Calculations on AgPS (Pnma) (-1.2% biaxial strain in the (001) plane) with r²SCAN yield a ΔE vs. the undeformed cell of 1.600 meV/atom and an average in-plane stress (σxx + σyy)/2 (tensile > 0) of -1.058 GPa. With GGA-PBEsol, we obtain for silver copper aluminum oxide (AgCuAl2O4) (P-6m2, #187) (-1% biaxial strain in the (0001) plane) a ΔE vs. the undeformed cell of 2.866 meV/atom and an average in-plane stress (σxx + σyy)/2 (tensile > 0) of -3.779 GPa. With GGA-PBEsol, we obtain for rock-salt CdS (+1% biaxial strain in the (110) plane) a ΔE vs. the undeformed cell of 1.422 meV/atom and an average in-plane stress (σxx + σyy)/2 (tensile > 0) of 1.361 GPa. Calculations on ordered TiPtGe0.5Si0.5 (P-4m2, #115) (+2.4% biaxial strain in the (001) plane) with SevenNet-l3i5 (machine-learned potential) yield a ΔE vs. the undeformed cell of 8.533 meV/atom and an average in-plane stress (σxx + σyy)/2 (tensile > 0) of 3.244 GPa. With r²SCAN, we obtain for BeZnTe2 (R3m) (+2.4% biaxial strain in the (0001) plane, other dimensions held) a ΔE vs. the undeformed cell of 11.31 meV/atom and an average in-plane stress (σxx + σyy)/2 (tensile > 0) of 2.864 GPa. Calculations on chalcopyrite ZnGeP2 (-1.5% biaxial strain in the (001) plane, other dimensions held) with PET-OMat-S+D3(BJ) (machine-learned potential) yield a ΔE vs. the undeformed cell of 5.378 meV/atom and an average in-plane stress (σxx + σyy)/2 (tensile > 0) of -3.020 GPa. With optB88-vdW, we obtain for HfSeH2 (R-3m) (-1% biaxial strain in the (0001) plane) a ΔE vs. the undeformed cell of 2.091 meV/atom and an average in-plane stress (σxx + σyy)/2 (tensile > 0) of -2.691 GPa. Calculations on lutetium tantalum oxide (LuTaO4) (P2/c, #13) (+1.6% uniaxial strain along [010]) with PET-MAD-S 1.6 (machine-learned potential) yield a ΔE vs. the undeformed cell of 1.087 meV/atom and a uniaxial stress σ (positive in tension) of 1.685 GPa. Calculations on Si2CSn (Fmm2) (-1.5% biaxial strain in the (010) plane) with PET-OMAD-S (machine-learned potential) yield a ΔE vs. the undeformed cell of 5.342 meV/atom and an average in-plane stress (σxx + σyy)/2 (tensile > 0) of -3.232 GPa. Calculations on magnesium beryllium zinc telluride (MgBeZn2Te4) (R3m, #160) (-0.8% biaxial strain in the (10-10) plane) with MACE-MPA-0 (machine-learned potential) yield a ΔE vs. the undeformed cell of 0.994 meV/atom and an average in-plane stress (σxx + σyy)/2 (tensile > 0) of -0.687 GPa. Calculations on Sc2Se3 (Immm) (+0.5% uniaxial strain along [010]) with GGA-PBEsol yield a ΔE vs. the undeformed cell of 0.233 meV/atom and a uniaxial stress σ (positive in tension) of 0.744 GPa. With GGA-PBEsol, we obtain for barium hafnium vanadium oxide (BaHfV2O8) (P-3m1, #164) (-1% biaxial strain in the (10-10) plane) a ΔE vs. the undeformed cell of 1.078 meV/atom and an average in-plane stress (σxx + σyy)/2 (tensile > 0) of -1.066 GPa. Calculations on Sr2ZnTe2F2 (P-4m2, #115) (+2.4% biaxial strain in the (100) plane) with GGA-PBEsol yield a ΔE vs. the undeformed cell of 8.085 meV/atom and an average in-plane stress (σxx + σyy)/2 (tensile > 0) of 2.243 GPa. Calculations on 4H-SiC (P63mc) (-1.2% biaxial strain in the (0001) plane) with PBEsol+D3(BJ) yield a ΔE vs. the undeformed cell of 6.369 meV/atom and an average in-plane stress (σxx + σyy)/2 (tensile > 0) of -7.750 GPa. Calculations on the In-Sn compound InSn (P4/mmm, #123) (+1% uniaxial strain along [100]) with HSE (remark: doubtful: the k-mesh, or the interpolation on it, may be too coarse) yield a ΔE vs. the undeformed cell of 0.674 meV/atom and a uniaxial stress σ (positive in tension) of 0.799 GPa. With DFT-LDA, we obtain for half-Heusler ZrNiGe (F-43m, #216) (-1.5% biaxial strain in the (001) plane) a ΔE vs. the undeformed cell of 7.684 meV/atom and an average in-plane stress (σxx + σyy)/2 (tensile > 0) of -5.044 GPa.